According to r2SCAN, BaZnO₂ (P3₁21, #152) (face: (0 1 2), rich: Ba) has a (012) surface energy γ for the lowest-energy termination at the barium-rich limit of 0.84 J/m².